Simulation summary

MACE-MPA-0 (machine-learned potential) gives Ba2 Cu1 O3 [Immm] (under biaxial strain of +0.75% in the (001) plane) (remark: without LO-TO splitting) an ω<sub>max</sub>(Γ) of 449 cm-1. GGA-PBEsol gives Mo2 Ta5 [R-3m] (remark: without LO-TO splitting) an ω<sub>max</sub>(Γ) of 221 cm-1. r²SCAN predicts that Ca2 P1 Sb2 [Immm] (remark: without LO-TO splitting) has an ω<sub>max</sub>(Γ) of 254 cm-1. HSE06 gives V2IrC [R3m] (+1% uniaxial strain along [11-20], other dimensions held) (remark: without LO-TO splitting) an ω<sub>max</sub>(Γ) of 753 cm-1.